Calculations on NaNCO (R3m, rhombohedral) (at 5 GPa) with LDA yield a theoretical band gap of 4.37 eV. Calculations on Mn$_{4}$Mg$_{4}$Si$_{3}$Ge (I4mm, tetragonal) (+1.5% uniaxial strain along [110]) with HISS (remark: not the ground state) yield a theoretical band gap of 0.00 eV. Calculations on Al$_{2}$Mo$_{3}$W$_{3}$C$_{4}$ (P$\bar{3}$m1, trigonal) with LDA+SOC yield a theoretical band gap of 0.00 eV. With r2SCAN, we obtain for CaBaAsBr (R$\bar{3}$m, rhombohedral) a theoretical band gap of 2.43 eV. With r2SCAN+rVV10, we obtain for CuNaRb$_{3}$I$_{5}$ (Imm2, orthorhombic) a theoretical band gap of 2.09 eV. Calculations on PtS (P42/m) (-1.5% biaxial strain in the (001) plane) with TASK yield a theoretical band gap of 0.56 eV. Experimentally, unstrained PtS (P42/mmc) has an optical gap of 0.8 eV (300 K, direct). Calculations on Al$_{4}$BAs$_{3}$Sb$_{2}$ (Cm, monoclinic) with GW (G0W0@HSE06) yield a theoretical band gap of 1.51 eV. Calculations on GaB$_{3}$N$_{3}$As (P3m1, trigonal) with HSE06 (remark: doubtful) yield a theoretical band gap of 0.48 eV. With evGW@r2SCAN, we obtain for GaInSTe$_{2}$ (Cc, monoclinic) a theoretical band gap of 2.60 eV. Calculations on Al$_{2}$Hg$_{2}$Sr (Fmmm, orthorhombic) with SCAN yield a theoretical band gap of 0.00 eV. Calculations on Cd$_{2}$Hg$_{2}$CaS$_{5}$ (Imm2, orthorhombic) with HSE06 yield a theoretical band gap of 1.55 eV. With DD-PBE0, we obtain for scheelite-type barium tungstate (I4$_{1}$/a, tetragonal) a theoretical band gap of 7.62 eV. Calculations on lanthanum lutetium oxide (LaLuO$_{3}$) (R$\bar{3}$, rhombohedral) with B3PW91 yield a theoretical band gap of 5.75 eV. Experiment gives LaLuO3 (perovskite, Pnma) an optical gap of 5.6 eV. With r2SCAN+rVV10, we obtain for Ni$_{2}$YP$_{2}$ (P$\bar{3}$m1, trigonal) (on the lattice of ScNi2P2) a theoretical band gap of 0.00 eV. Calculations on ZnHgMgSe$_{3}$ (P3m1, trigonal) (-1% biaxial strain in the (11-20) plane) with HSE06 yield a theoretical band gap of 1.19 eV. Calculations on SrMo2O4 (I41/amd) with r2SCAN0 yield a theoretical band gap of 3.84 eV. Calculations on NiCoSi$_{2}$ (P4mm, tetragonal) with rMS-RPBEl yield a theoretical band gap of 0.00 eV. Calculations on Cu$_{2}$Pt$_{3}$Mo (P4/mmm, tetragonal) with mBEEF yield a theoretical band gap of 0.00 eV. With DD-RSH-CAM, we obtain for InGa2AlP4 (Pmm2) a theoretical band gap of 2.30 eV. With HSE06, we obtain for NaZr2BiTe2 (R-3m) (at 1.5 GPa) a theoretical band gap of 0.00 eV. With r2SCAN+D3(BJ), we obtain for VMg$_{2}$I$_{6}$ (P$\bar{3}$1m, trigonal) a theoretical band gap of 2.34 eV. Calculations on wurtzite magnesium telluride (P6$_{3}$mc, hexagonal) with r2SCAN yield a theoretical band gap of 3.16 eV. Experimentally, it has a band gap of 3.49 eV (β, wurtzite, direct). Calculations on Ba$_{2}$STe (R$\bar{3}$m, rhombohedral) with PBEsol0 yield a theoretical band gap of 2.95 eV. With HSE06@PBE, we obtain for cristobalite-like germanium diselenide (I$\bar{4}$2d, tetragonal) a theoretical band gap of 2.20 eV. As measured, GeSe2 (amorphous) has an optical gap of 2.18 eV (298 K, Tauc gap).